{"formula": "tetragonal XeF2", "sg": "I4/mmm", "xc": "rVV10", "average electron effective mass [m_e]": 1.15}